At the PBEsol ΔSCF on r²SCAN+rVV10 geometries level, a C atom (in C9H9O3Ru; bonded to 3 C and Ru; one of 2 alike) of the adsorbed product of the step Ru(dmbd)(CO)3 → C9H9O3Ru* + H* (Ru(dmbd)(CO)3 dissociates at a C-H bond of one of the diene's methyls; dmbd = 2,3-dimethylbutadiene) on (0001) face of ruthenium with 25% of its hcp hollows filled by oxygen in a 2×2 superstructure (coverage 0.99 per nm²) (remark: its lab check passed, but had no case like this; the product may have lower forms) shows a C 1s core-electron binding energy (CEBE) from EF on a scale anchored to one measured line of 284.80 eV.
At the r²SCAN+rVV10 level, a surface Rh atom (bonded to 9 Rh, and to Br of the adsorbate; level with the adsorbate-free surface's top heavy atom; one of 3 alike) beside adsorbed atomic Br on pristine Rh(111) (coverage 1.01 per nm²) shows a d_min(Rh–Rh) of 2.62 angstrom, a longest Rh–Rh bond length of 2.77 angstrom and a distance from surface Rh to the bonded Br atom of the adsorbate of 2.53 angstrom.
According to ωB97M-V//ωB97X-D3(BJ), the reaction Mo(CO)₅(OH₂)⁺(g) → Mo(CO)₄(OH₂)(g) + CO⁺(g) (remark: not checked against measurements; far from the other functionals) has a dissociation energy at 0 K of 8.42 eV.
According to rev-vdW-DF2, N adlayer on the mixed Al/Ni-terminated NiAl(110) surface (0.94 nm² cell) (remark: not checked against measurements; the surface itself rearranges) has an average formation energy per adsorbed species at 6.4 per square nanometre, relative to N₂ in the gas phase of -0.20 eV and an average formation energy per adsorbed species at 10.7 per square nanometre, relative to N₂ in the gas phase of -0.17 eV.
At the HSE06 level, an O vacancy near the interface of amorphous Al2O3 on bixbyite In2O3(001) (0.0 Å into the amorphous Al2O3 from interface 2, total charge +1, reaction: H in the O vacancy → the vacancy + H on a nearby anion) (remark: one path at one site in one model; not checked against measurements) shows an ETS − EIS of 1.89 eV.
According to r²SCAN + dilute-defect thermodynamics, the aluminum self-interstitial in AlMo₃ (space group Pm3̄n, #223) (in an open site, not as a dumbbell, lowest such form found) (remark: not checked against measurements) has an E_f^eff (300 °C, stoichiometric) of 7.26 eV, an apparent activation energy of defect formation at 300 °C for a 0.2 at.% Al excess of 6.23 eV and an apparent activation energy of defect formation at 300 °C for a 0.2 at.% Mo excess of 8.28 eV.
According to ωB97M-V/C-PCM//B3LYP-D4, the silicon nitride wet-etch step in which water, aided by H₃PO₄, cleaves the Si–N bond of Si(OH)₂-NH in the ring cluster model Si(OH)₂NH(SiH₂NH)₃ in aqueous solution (3 further explicit waters, etchant at 1 mol/L, associative path) (remark: this method missed its lab check) has a relative Gibbs energy of the post-reaction complex (25 °C, separated reactants as zero) of -6.5 kJ mol⁻¹.
According to rev-vdW-DF2, cyclo[CCHCHCHCH] adsorbed on Ni/Si-terminated NiSi(111) precovered with 13.0 Si per nm² (1.16 nm² cell) has a Bader net charge Q_ads of -1.28 e, a work-function difference between the surface with and without the adsorbate of -0.24 eV and a highest harmonic wavenumber of the adsorbate of 3126 cm^-1.
According to B3LYP-D4/C-PCM with no outer waters, [TeO₂F(OH)₃]²⁻ dissolved in water (octahedral, singlet) has a Te–F bond distance of 2.052 angstrom, a shortest bond length from Te to oxo of 1.864 Å, a longest bond length from Te to oxo of 1.877 Å, a shortest Te–O(hydroxide) distance of 2.025 angstrom and a longest Te–OH bond of 2.035 angstrom.
At the RPBE//rev-vdW-DF2 level, CH₃CH₂CH_ad → CH₃CH₂C_ad + H_ad on TiSi₂(021) (C49 phase, Si termination, axes b > c > a) shows an Ea from the adsorbed reactant of 0.80 eV.
According to HSE06-D3(BJ)//r²SCAN+rVV10, the reaction GaCl(g) → GaCl* (adsorption of a growth species) on clean Si(001)-(2×1) (2.36 nm² cell) (remark: not checked against measurements) has an Ead (< 0 for a bound adsorbate) of -1.67 eV.
According to r²SCAN ΔSCF, a Zn atom (with a share of the trapped electrons; neighbours O at 1.93, 2.01 and 2.04 Å; nearest metal Zn at 2.47 Å; 2.51 Å from the defect) at interstitial H (charge -1; as a hydroxyl; nearest metals Ga at 2.3 Å, Zn at 2.4 Å, Zn at 2.5 Å, Ga at 2.6 Å and In at 2.8 Å) in amorphous In-Ga-Zn oxide (In:Ga:Zn = 1:1:2) (remark: not checked against measurements; a learned potential made the glass; metals trap two of the electrons, and in HSE06 such forms are almost never as stable as charge +1; includes a lasting rearrangement of the glass; without the cell's charged background, about 0.2 eV higher per unit of positive charge) has a XPS chemical shift ΔEb of the Zn 2p level relative to its mean in the defect-free film of 0.01 eV.
According to LAK on r²SCAN geometries, an O atom (bonded to 3 In and 1 Zn; 3.07 Å from the defect) at an O vacancy (charge +2; the missing O was bonded to 3 In and 1 Zn; nearest metals Zn at 2.3 Å, In at 2.3 Å, In at 2.4 Å, In at 2.7 Å and Zn at 3.1 Å) in a-In–Ga–Zn–O with cation ratio In:Ga:Zn = 10:1:1 (remark: such values missed their lab check; a learned potential made the glass) has a nuclear quadrupole coupling constant C_Q of ¹⁷O of 1.34 MHz.
According to HSE06 on r²SCAN geometries, a Ga atom (bonded to 4 O; 3.65 Å from the defect) at an O vacancy (charge 0; the missing O was bonded to 1 In and 2 Ga; nearest metals Ga at 1.5 Å, Ga at 1.7 Å, In at 2.4 Å, In at 3.2 Å and Ga at 3.6 Å) in amorphous InGaZnO₄ quenched at 3 K/ps (remark: such values missed their lab check; a learned potential made the glass) has a quadrupole interaction constant C_Q of the ⁷¹Ga nucleus of 13.5 MHz.
At the RPBE//r²SCAN+rVV10 level, the reaction Ga (second layer) + Si (top layer) → Ga (top layer) + Si (second layer) (direct exchange between the top two layers; the two bonded atoms swap places directly, with no adatom or vacancy to help) on clean Si(001)-(2×1) under −3.0% biaxial strain (2.22 nm² cell) (remark: not checked against measurements) shows a forward barrier from an intermediate state of 0.65 eV and an activation energy of the reverse reaction of 1.37 eV.
According to r²SCAN+rVV10, the reaction P(SiH3)3(g) + Cl* → P(SiH3)2* + SiH3Cl(g) (exchange with a surface group; the two bonds swap partners) at a surface Ge atom next to Si on Cl-terminated Si(001)-(2×1) (2.36 nm² cell) has a new P-Ge bond length in the product of 2.34 angstrom.
According to detailed balance with unit sticking on r²SCAN+rVV10//rev-vdW-DF2, IrCl₃/Ir(111) (remark: the same calculation in rev-vdW-DF2 missed its lab check on binding energies) has a log10 k_des(200 °C) in s⁻¹ of -33.7, a log10 k_des(300 °C) in s⁻¹ of -24.6 and a log10 k_des(400 °C) in s⁻¹ of -18.3.
At the rev-vdW-DF2 level, the reaction Ir(PF3)* → Ir* + PF3* on Al/Ir-terminated IrAl(110) (remark: this method puts whole depositions too far uphill) shows a ΔEr (each adsorbed species calculated separately) of 0.05 eV.
According to RPBE//r²SCAN+rVV10, the reaction C3H7Cl2Si* → C3H7* + Cl2Si* at a full inhibitor layer of trichloro(propyl)silane (bound by Si(nPr)Cl3 → SiC3H7Cl2* + Cl*; 2.0 per nm²) on bare Cu(111) (1.48 nm² cell) (remark: r2SCAN+rVV10 missed its lab check on layers' densities and losses; the products may lie far above their lowest places) has a reaction energy with products adsorbed of 1.70 eV.
According to RPBE, Al self-diffusion along the Σ9 (221)[1-10] symmetric tilt grain boundary in fcc Al (remark: the same calculation in r2SCAN missed its lab check) has a migration activation energy of Al monovacancies along [11̄0] of 0.25 eV, a migration activation energy of Al monovacancies along [114̄] of 0.25 eV, an Em(Al_i) along [11̄0], self-interstitial of 0.22 eV and an Em(Al_i) along [114̄], self-interstitial of 0.31 eV.
According to HISS, a copper dopant on a silicon site in alpha-quartz silicon dioxide (space group P3₂21, #154) (net spin 4 μB at charge +1 and 3 μB at charge 0) (remark: the same atoms are lower as another defect; this method missed its lab check) has an ε(+/0) − Ev of 1.63 eV and an Ec − ε(+/0) of 7.35 eV.
According to PBE0-D3(BJ)/SMD//B3LYP-D4, Si-F cleavage by H2O(l) in SiH₃-F (3 further explicit waters, in pure water, associative path) (remark: this method missed its lab check; no saddle was found, so a constrained structure stands in for it; in ωB97M-V/SMD it lies below a neighboring minimum, so is no barrier from that side) has a relative Gibbs energy of TS1 (Si-O formation, 25 °C, separated reactants taken as zero) of 19.4 kJ mol⁻¹.
At the r²SCAN-D4//ωB97X-D3(BJ) level, gaseous La(iPr-fmd) (name: (N,N'-diisopropylformamidinato)lanthanum) (remark: not checked against measurements; a ground state's spin is unsure) shows a VIE of 4.23 eV, an adiabatic ionisation potential (AIP) for forming the rearranged cation of 4.15 eV, an EA_vert of 0.59 eV and an adiabatic electron affinity (EA_a) of 0.71 eV.
According to ωB97M-V without VV10//ωB97X-D3(BJ), gaseous Al(iPr)Cl (name: chloro(isopropyl)aluminium) has a net dipole moment of 2.24 D.
According to PBEsol, polar o-ZrO₂ co-doped on the cation sublattice with Lu (6.25%) and Nb (6.25%) (stress-free, one quasi-random Zr28Lu2Nb2O64 cell, single domain, axis 1 the long one and 3 along the polarization as counted from fluorite) (remark: not checked against measurements) has a piezoelectric tensor component e33 of -1.55 C m⁻², a piezoelectric tensor component e31 of -1.73 C m⁻², a piezoelectric tensor component e32 of -1.80 C m⁻², a piezoelectric tensor component e15 of -0.27 C m⁻² and a piezoelectric tensor component e24 of 0.82 C m⁻².
At the PBEsol ΔSCF on r²SCAN+rVV10 geometries level, a surface O atom (bonded to H and 2 Hf, and to Hf of the adsorbate; 0.1 Å above the adsorbate-free surface's top heavy atom) beside the adsorbed product of the step O-H* + Hf(NMe2)4 → O-Hf(NMe2)3* + HNMe2 on hydroxylated monoclinic HfO2(001), with 7.6 bridging OH per nm² (coverage 0.95 per nm²) (remark: its lab check passed, but had no case like this; the product may have lower forms) shows an O 1s binding energy (referenced to the vacuum level of the adsorbate-free surface, calibrated to one measured line) of 537.13 eV and an O 1s chemical shift referenced to the substrate's own O 1s line of 1.73 eV.
According to optB88-vdW//rev-vdW-DF2, MoI* → Mo* + I* on Mo(111) (remark: this method puts whole depositions too far uphill) has a ΔEr (each adsorbed species calculated separately) of -0.14 eV.
According to r²SCAN+rVV10, the reaction Si-H + H2O → Si-OH + H2 of one molecule with one Si-H bond in hydrogenated amorphous silicon carbon nitride (SiCN:H) with 21 at.% H (model composition Si₄₆N₃₂C₂₆H₂₈) (at one 1.49 Å bond picked as typical, with the attacked Si bonded to 1 H, 1 N and 2 C, and the leaving H to 1 Si) (remark: barely checked against measurements; the glass is a bond-switching model; this glass's gap and easiest reactions may be those of defects; probably about 0.2 eV too low, to judge by coupled cluster on molecules) has a reaction barrier measured from the free molecule and the empty glass of 1.35 eV.
At the HSE06 on r²SCAN geometries level, an O atom (bonded to 2 In, 1 Ga and 1 Zn at 1.89 to 2.41 Å) in a-In–Ga–Zn–O with cation ratio In:Ga:Zn = 3:2:1 (defect-free, quenched sample 2) (remark: such values missed their lab check; a learned potential made the glass) shows a nuclear quadrupole coupling constant C_Q of ¹⁷O of -3.80 MHz.
At the LAK level, GaLaMg (space group P6̄2m, #189) (r2SCAN structure) shows a ballistic-limit conductance per cross-sectional area, current crossing the (0001) plane of 0.0676 ×10¹⁵ S/m², a ballistic-limit conductance per cross-sectional area, current crossing the (101̄0) plane of 0.0398 ×10¹⁵ S/m², a ballistic-limit conductance per cross-sectional area, current crossing the (112̄0) plane of 0.0399 ×10¹⁵ S/m² and a ballistic-limit conductance per cross-sectional area, current crossing the (101̄1) plane of 0.0629 ×10¹⁵ S/m².
According to PBE0-D3(BJ), gaseous Fe(acac)2 (acac: acetylacetonato) has a relative energy of the triplet spin state with respect to the quintet of 73.1 kJ mol⁻¹.
At the scalar-relativistic CCSD(T) level, the silver–bismuth neutral-atom pair in isolation (lowest electronic state found, relative to the separate atoms) (remark: not checked against measurements; lacks spin-orbit coupling, which matters here) shows an interaction potential at an internuclear distance of 1.2 Å of 142.9 eV, an interaction potential at an internuclear distance of 1.3 Å of 92.58 eV, an interaction potential at an internuclear distance of 1.4 Å of 59.75 eV, an interaction potential at an internuclear distance of 1.5 Å of 38.21 eV, an interaction potential at an internuclear distance of 1.6 Å of 24.23 eV and an interaction potential at an internuclear distance of 1.8 Å of 9.117 eV.